Computed values

BiCrS3 in P-1, Pb substituting for Bi, 1 in 6 by DFT (r2SCAN) (remark: doubtful: the moment doesn't fit the electron count, so bands are partly filled on this k-mesh) → total magnetic moment per cell 17.32 μB, highest spin magnetic moment among all atomic sites 2.945 μB